Ir(111), with a quarter layer of O in fcc hollows (2×2), N atom (in C10H28N5Ta; bonded to H, 2 C and Ta) of reacted Ta(NMe2)5 (split into C10H28N5Ta (on Ir and O) and 2 × H (on Ir)), coverage 0.98 per nm²
functional: RPBE ΔSCF on r²SCAN+rVV10 geometries
remark: not checked against measurements; other products may be lower
core-level N 1s binding-energy shift (relative to N bonded to 2 C and Ta in gaseous Ta(NMe2)5, a mean over 5 such atoms, after adding the adsorbate-free surface's work function): 2.09 eV

Si(111) with an overlayer of Si$_{3}$N$_{4}$, N atom (bonded to 3 Si at 1.74 to 1.82 Å; 3.4 Å from the defect's centre; 0.7 Å into the amorphous Si3N4 from the interface) at an N vacancy (charge -1; 1.2 Å into the amorphous Si3N4 from the interface) in a stack
functional: r²SCAN ΔSCF on HSE06 geometries
remark: atoms' shifts narrowly missed their lab check; one small model of the interface
core-level N 1s binding-energy shift (relative to the same atom without the defect): -0.82 eV

Si3N4 on the polar faces of Al0.25Ga0.75N, N atom (bonded to 3 Si at 1.70 to 1.78 Å; 1.8 Å from the defect's centre; 3.7 Å into the amorphous Si3N4 from the interface at the N face (000-1) of Al0.25Ga0.75N) at a Si dangling bond (backed by three N) (charge 0; spin moment 1 μB; 5.1 Å into the amorphous Si3N4 from the interface at the N face (000-1) of Al0.25Ga0.75N) in a stack
functional: r²SCAN ΔSCF on HSE06 geometries
remark: atoms' shifts narrowly missed their lab check; one small model of the interface; the mean of any spin-split line; includes this model's interface dipole
core-level N 1s binding-energy shift (relative to the mean line inside the Al0.25Ga0.75N without the defect): 0.02 eV

pristine p(2×2)-reconstructed Ge(100) with buckled dimers, N atom (in C6H18N3Sn; bonded to 2 C and Sn) of reacted Sn(NMe2)4 (split into C6H18N3Sn (on Ge) and C2H6N (on Ge)), 0.78 nm⁻² coverage
functional: PBEsol ΔSCF on r²SCAN+rVV10 geometries
remark: not checked against measurements; other products may be lower
core-level N 1s binding-energy shift (relative to N bonded to 2 C and Sn in gaseous Sn(NMe2)4): -0.80 eV

bare C54-phase TiSi$_{2}$(001), N atom (in C9H24N3Ti; bonded to 2 C and Ti; one of 2 alike) of reacted Ti(NEtMe)4 (split into C9H24N3Ti (on Si and Ti) and C3H8N (on Ti)), 0.64 nm⁻² coverage
functional: RPBE ΔSCF on r²SCAN+rVV10 geometries
remark: not checked against measurements; the thin slab distorts; the surface is metastable, as it has a lower form; other products may be lower
core-level N 1s binding-energy shift (relative to N bonded to 2 C and Ti in gaseous Ti(NEtMe)4, after adding the adsorbate-free surface's work function): -1.07 eV

bare, unpassivated (100) TiN, N atom (in C2H6N; bonded to 2 C, and to Ti of the surface) of the adsorbed product of the step W(NtBu)2(NMe2)2 → W(NtBu)2(NMe2)* + NMe2*, 0.86 nm⁻² coverage
functional: r²SCAN ΔSCF on r²SCAN+rVV10 geometries
remark: not checked against measurements; the product may have lower forms
core-level N 1s binding-energy shift (relative to N bonded to 2 C and W in gaseous W(NtBu)2(NMe2)2, after adding the adsorbate-free surface's work function): -2.76 eV
initial-state part of the N 1s shift (relative to N bonded to 2 C and W in gaseous W(NtBu)2(NMe2)2, after adding the adsorbate-free surface's work function): -0.92 eV
final-state (screening) part of the N 1s shift (relative to N bonded to 2 C and W in gaseous W(NtBu)2(NMe2)2, after adding the adsorbate-free surface's work function): -1.84 eV

Mo(110)-(2×1) with 0.5 ML of O in threefold hollow sites, N atom (in C9H17HfN2; bonded to 2 C and Hf, and to Mo of the surface) of reacted HfCp(NMe2)3 (split into C9H17HfN2 (on Mo and O) and C2H6N (on Mo)), 0.89 nm⁻² coverage
functional: RPBE ΔSCF on r²SCAN+rVV10 geometries
remark: not checked against measurements; other products may be lower
core-level N 1s binding-energy shift (relative to N bonded to 2 C and Hf in gaseous HfCp(NMe2)3, a mean over 3 such atoms, after adding the adsorbate-free surface's work function): 0.30 eV

(0001) surface of β-Si$_{3}$N$_{4}$ with NH$_{2}$ and NH coverages of 6.0 and 6.0 nm⁻², N atom (in a molecule with no bond to the surface; bonded to N and C) of intact adsorbed benzotriazole, 0.67 nm⁻² coverage
functional: PBEsol ΔSCF on r²SCAN+rVV10 geometries
remark: not checked against measurements; less sure, as electrons probably drifted into a level that the hole pulls down
core-level N 1s binding-energy shift (relative to N bonded to N and C in gaseous benzotriazole): -1.71 eV